Calculations on gaseous TiCl4(CO)⁻ (doublet, anion of: carbonyltetrachlorotitanium) with ωB97X-D3(BJ) yield a stockholder (Hirshfeld) charge on Ti of 0.22 e, a minimum Hirshfeld charge on a single Cl atom of -0.34 e, a highest Hirshfeld charge on any Cl atom of -0.31 e, a sum of Hirshfeld atomic charges over the CO ligand of 0.05 e, a Hirshfeld spin density on Ti of 0.87 and a Hirshfeld atomic spin population of each Cl of 0.03.
Calculations on gaseous TiMeCl3 (name: trichloro(methyl)titanium) with ωB97X-D3(BJ) yield a stockholder (Hirshfeld) charge on Ti of 0.45 e, a sum of Hirshfeld atomic charges over the CH3 ligand of -0.05 e and a Hirshfeld partial charge on each chlorine atom of -0.13 e.